Benchmark for Heusler YPd2Sn

Superconducting temperature
- calculated, PBEsol with spin–orbit coupling: 5.3 K
- calculated, anisotropic Eliashberg theory in r2SCAN: 6.4 K
- calculated, isotropic Eliashberg theory in r2SCAN: 6.3 K
- calculated, anisotropic Eliashberg theory in PBEsol: 5.2 K
- calculated, PBEsol with spin–orbit coupling, by McMillan's formula: 5 K
- calculated, r2SCAN, by Allen and Dynes formula: 6.6 K
- calculated, isotropic Eliashberg theory in PBEsol: 5.1 K
- calculated, r2SCAN, by McMillan's formula: 5.5 K
- calculated, DFT-r2SCAN: 6.2 K
- calculated, PBEsol with spin–orbit coupling, by Allen and Dynes formula: 5.6 K
- experiment: 4.9 K (Heusler)
- experiment: 4.92 K (D0_3 (BiF3 type))